Q: What does ωB97M-V//ωB97X-D3(BJ) give for gaseous BCl3 (name: boron trichloride)?
A: The vertical ionization energy is 11.64 eV and the adiabatic ionization energy is 11.41 eV.

Q: What does B2GP-PLYP-D3(BJ)//ωB97X-D3(BJ) give for gaseous Cu(allyl) (name: (allyl)copper) (remark: not checked against measurements)?
A: The vertical ionization energy is 7.87 eV, the adiabatic ionization energy is 7.38 eV, the vertical electron affinity is 0.52 eV, the adiabatic electron affinity (the anion is rearranged) is 0.58 eV and the anion vertical detachment energy (the anion is rearranged) is 0.63 eV.

Q: What does r²SCAN-D4//ωB97X-D3(BJ) give for gaseous WO2I2 (name: diiododioxotungsten) (remark: not checked against measurements)?
A: The vertical ionization energy is 9.84 eV, the adiabatic ionization energy is 10.03 eV and the adiabatic electron affinity is 2.30 eV.

Q: What does PBE0-D3(BJ)//ωB97X-D3(BJ) give for gaseous SbH2Br (name: bromodihydridoantimony) (remark: not checked against measurements)?
A: The vertical ionization energy is 9.56 eV, the adiabatic ionization energy (the cation is rearranged) is 9.10 eV, the vertical electron affinity is 0.31 eV, the adiabatic electron affinity is 1.15 eV and the anion vertical detachment energy is 2.04 eV.